Simulation summary

Q: What does r²SCAN + dilute-defect thermodynamics give for Y_Al–Al_i complex in hexagonal Al₃Y (No. 194) (minimum-energy arrangement from the configurations searched) (remark: not checked against measurements)?
A: The Arrhenius formation energy at 300 °C at exact stoichiometry is 5.63 eV, the E_f^eff (300 °C, 0.2 at.% excess Al) is 6.85 eV and the E_f^eff (300 °C, 0.2 at.% excess Y) is 3.40 eV.

Q: What does r²SCAN + dilute-defect thermodynamics give for Si vacancy in PdSi (Pnma) (remark: this method missed its lab check on diffusion in compounds)?
A: The Arrhenius formation energy at 300 °C at exact stoichiometry is 0.81 eV, the E_f^eff (300 °C, 0.2 at.% excess Pd) is 0.00 eV and the E_f^eff (300 °C, 0.2 at.% excess Si) is 1.54 eV.

Task: estimate the r²SCAN + dilute-defect thermodynamics result for Hf on the Al site in tetragonal Al₃Hf (No. 139) (Strukturbericht D022, Wyckoff position of multiplicity 4, point symmetry -4m2) (remark: not checked against measurements).
Answer: Arrhenius formation energy at 300 °C at exact stoichiometry 1.41 eV, E_f^eff (300 °C, 0.2 at.% excess Al) 3.73 eV and E_f^eff (300 °C, 0.2 at.% excess Hf) 0.45 eV

Q: What does PBEsol + dilute-defect thermodynamics give for Al on the Mo site in rhombohedral Al₅Mo (No. 167) (remark: not checked against measurements)?
A: The Arrhenius formation energy at 300 °C at exact stoichiometry is 0.90 eV, the E_f^eff (300 °C, 0.2 at.% excess Al) is 0.00 eV and the E_f^eff (300 °C, 0.2 at.% excess Mo) is 3.11 eV.

Task: estimate the PBEsol + dilute-defect thermodynamics result for the Ni self-interstitial in orthorhombic Al₃Ni (No. 62) (interstitial void site, not a split interstitial, lowest-energy configuration found) (remark: not checked against measurements).
Answer: Arrhenius formation energy at 300 °C at exact stoichiometry 1.16 eV, E_f^eff (300 °C, 0.2 at.% excess Al) 2.21 eV and E_f^eff (300 °C, 0.2 at.% excess Ni) 0.37 eV

Task: estimate the PBEsol + dilute-defect thermodynamics result for Pd on Al's site in Pd2Al3 (P-3m1) (site of multiplicity 1 and symmetry -3m.) (remark: not checked against measurements).
Answer: Arrhenius formation energy at 300 °C at exact stoichiometry 2.91 eV, E_f^eff (300 °C, 0.2 at.% excess Al) 3.54 eV and E_f^eff (300 °C, 0.2 at.% excess Pd) 2.14 eV

Task: estimate the RPBE + dilute-defect thermodynamics result for Al vacancy in Al2Ti (Cmmm) (site of multiplicity 2 and symmetry mmm, lowest such form found, with the a axis shorter than b) (remark: the same calculation in r2SCAN missed its lab check on diffusion in compounds).
Answer: Arrhenius formation energy at 300 °C at exact stoichiometry 1.58 eV, E_f^eff (300 °C, 0.2 at.% excess Al) 1.94 eV and E_f^eff (300 °C, 0.2 at.% excess Ti) 1.23 eV

Q: What does r²SCAN + dilute-defect thermodynamics give for a vacant Si site in orthorhombic ScSi (No. 63) (remark: this method missed its lab check on diffusion in compounds)?
A: The Arrhenius formation energy at 300 °C at exact stoichiometry is 2.12 eV, the E_f^eff (300 °C, 0.2 at.% excess Sc) is 0.00 eV and the E_f^eff (300 °C, 0.2 at.% excess Si) is 3.61 eV.

Task: estimate the PBEsol + dilute-defect thermodynamics result for a vacant Si site in tetragonal Hf₂Si (No. 140) (remark: the same calculation in r2SCAN missed its lab check on diffusion in compounds).
Answer: Arrhenius formation energy at 300 °C at exact stoichiometry 2.58 eV, E_f^eff (300 °C, 0.2 at.% excess Hf) 0.28 eV and E_f^eff (300 °C, 0.2 at.% excess Si) 4.30 eV

Q: What does RPBE + dilute-defect thermodynamics give for interstitial Ni in Ni5Al3 (Cmmm) (Ni-Ni dumbbell on Ni's site, oriented about ⟨001⟩, with the a axis shorter than b) (remark: not checked against measurements)?
A: The Arrhenius formation energy at 300 °C at exact stoichiometry is 3.46 eV, the E_f^eff (300 °C, 0.2 at.% excess Al) is 3.61 eV and the E_f^eff (300 °C, 0.2 at.% excess Ni) is 3.30 eV.

Q: What does PBEsol + dilute-defect thermodynamics give for Si on the Ru site in cubic RuSi (No. 221) (remark: not checked against measurements)?
A: The Arrhenius formation energy at 300 °C at exact stoichiometry is 3.06 eV, the E_f^eff (300 °C, 0.2 at.% excess Ru) is 4.74 eV and the E_f^eff (300 °C, 0.2 at.% excess Si) is 1.38 eV.

Q: What does RPBE + dilute-defect thermodynamics give for Zr on the Al site in tetragonal Al₃Zr (No. 139) (D023, mult. 4, site sym. -4m2) (remark: not checked against measurements)?
A: The Arrhenius formation energy at 300 °C at exact stoichiometry is 1.73 eV, the E_f^eff (300 °C, 0.2 at.% excess Al) is 3.58 eV and the E_f^eff (300 °C, 0.2 at.% excess Zr) is 0.30 eV.

Task: estimate the PBEsol + dilute-defect thermodynamics result for Al on the Ru site in cubic RuAl (No. 221) (remark: not checked against measurements; uses lower magnetic states in which it wasn't relaxed).
Answer: Arrhenius formation energy at 300 °C at exact stoichiometry 1.15 eV, E_f^eff (300 °C, 0.2 at.% excess Al) 0.00 eV and E_f^eff (300 °C, 0.2 at.% excess Ru) 2.29 eV

Task: estimate the r²SCAN + dilute-defect thermodynamics result for the Al self-interstitial in tetragonal Al₃V (No. 139) (Al-Al dumbbell on the Al site, approximately along ⟨001⟩, D0_22 structure) (remark: not checked against measurements; uses lower magnetic states in which it wasn't relaxed).
Answer: Arrhenius formation energy at 300 °C at exact stoichiometry 5.13 eV, E_f^eff (300 °C, 0.2 at.% excess Al) 4.67 eV and E_f^eff (300 °C, 0.2 at.% excess V) 5.47 eV

Task: estimate the PBEsol + dilute-defect thermodynamics result for a vacant Al site in tetragonal Os₂Al₃ (No. 139) (Wyckoff multiplicity 4, site symmetry 4mm) (remark: the same calculation in r2SCAN missed its lab check on diffusion in compounds; uses lower magnetic states in which it wasn't relaxed).
Answer: Arrhenius formation energy at 300 °C at exact stoichiometry 2.37 eV, E_f^eff (300 °C, 0.2 at.% excess Al) 2.91 eV and E_f^eff (300 °C, 0.2 at.% excess Os) 1.83 eV

Q: What does PBEsol + dilute-defect thermodynamics give for Si on Ti's site in TiSi2 (Fddd) (with a the shortest axis and c the longest) (remark: not checked against measurements)?
A: The Arrhenius formation energy at 300 °C at exact stoichiometry is 2.83 eV, the E_f^eff (300 °C, 0.2 at.% excess Si) is 0.00 eV and the E_f^eff (300 °C, 0.2 at.% excess Ti) is 5.35 eV.

Q: What does RPBE + dilute-defect thermodynamics give for Rh vacancy in RhSi (Pnma) (remark: the same calculation in r2SCAN missed its lab check on diffusion in compounds)?
A: The Arrhenius formation energy at 300 °C at exact stoichiometry is 1.96 eV, the E_f^eff (300 °C, 0.2 at.% excess Rh) is 3.46 eV and the E_f^eff (300 °C, 0.2 at.% excess Si) is 0.62 eV.

Q: What does r²SCAN + dilute-defect thermodynamics give for the Si self-interstitial in orthorhombic ZrSi (No. 63) (interstitial void site, not a split interstitial, lowest-energy configuration found) (remark: not checked against measurements)?
A: The Arrhenius formation energy at 300 °C at exact stoichiometry is 4.68 eV, the E_f^eff (300 °C, 0.2 at.% excess Si) is 3.03 eV and the E_f^eff (300 °C, 0.2 at.% excess Zr) is 6.95 eV.

Task: estimate the PBEsol + dilute-defect thermodynamics result for the Ni self-interstitial in orthorhombic Ni₂Si (No. 62) ((Ni-Ni)_Ni dumbbell interstitial, ~⟨010⟩ orientation) (remark: not checked against measurements).
Answer: Arrhenius formation energy at 300 °C at exact stoichiometry 3.42 eV, E_f^eff (300 °C, 0.2 at.% excess Ni) 3.12 eV and E_f^eff (300 °C, 0.2 at.% excess Si) 4.22 eV

Q: What does PBEsol + dilute-defect thermodynamics give for Si vacancy in Rh2Si (Pnma) (remark: the same calculation in r2SCAN missed its lab check on diffusion in compounds)?
A: The Arrhenius formation energy at 300 °C at exact stoichiometry is 1.71 eV, the E_f^eff (300 °C, 0.2 at.% excess Rh) is 0.68 eV and the E_f^eff (300 °C, 0.2 at.% excess Si) is 3.46 eV.

Q: What does r²SCAN + dilute-defect thermodynamics give for Co on the Si site in cubic CoSi₂ (No. 225) (remark: not checked against measurements)?
A: The Arrhenius formation energy at 300 °C at exact stoichiometry is 2.27 eV, the E_f^eff (300 °C, 0.2 at.% excess Co) is 1.33 eV and the E_f^eff (300 °C, 0.2 at.% excess Si) is 2.84 eV.

Task: estimate the PBEsol + dilute-defect thermodynamics result for Lu on the Si site in orthorhombic LuSi (No. 63) (remark: not checked against measurements).
Answer: Arrhenius formation energy at 300 °C at exact stoichiometry 4.56 eV, E_f^eff (300 °C, 0.2 at.% excess Lu) 0.01 eV and E_f^eff (300 °C, 0.2 at.% excess Si) 7.10 eV

Q: What does RPBE + dilute-defect thermodynamics give for interstitial Si in VSi2 (P6222) (in an open site, not as a dumbbell, lowest such form found) (remark: not checked against measurements)?
A: The Arrhenius formation energy at 300 °C at exact stoichiometry is 4.33 eV, the E_f^eff (300 °C, 0.2 at.% excess Si) is 3.38 eV and the E_f^eff (300 °C, 0.2 at.% excess V) is 4.97 eV.